Compound; Symmetry; Case; Method; Remark; Result
ordered GeSe₀.₅Te₀.₅; -; 2D form, εyy = +2%, other strain components zero, y in-plane and ⊥ shortest lattice vector; rev-vdW-DF2; -; electron effective mass 0.37 m0
GdO₄V; No. 141; -; DFT-PBE; doubtful; hole conductivity effective mass (directional harmonic mean) 4.973 m0
ZnHgSeTe; P3m1; -; DFT-PBEsol; -; B0 51 GPa
AsCaIMg; No. 25; +1.5% biaxial strain parallel to (001), zero out-of-plane strain; LAK; -; theoretical band gap 1.7 eV
Ti2TaMoSi4; Pmm2; +1.5% biaxial strain in the (001) plane, other dimensions held; DFT-PBE; -; "average nearest-neighbour interatomic distance 2.653 Å; shortest Ta–X distance (X in the first shell) 2.698 Å; distance from Ta to its farthest first-shell neighbor 3.077 Å"
ordered Cd₀.₂Hg₀.₈S; No. 160; -; Stillinger-Weber (force field); -; lowest optical phonon frequency at Γ (imaginary shown as negative) 33.76 1/cm
NaLiPd6; C2/m; +1% biaxial strain in the (001) plane; DFT-r2SCAN; -; theoretical band gap 0.0 eV
ReSSe; No. 186; under 2 GPa pressure; PBE+D3(BJ); -; volumetric strain -3.307 %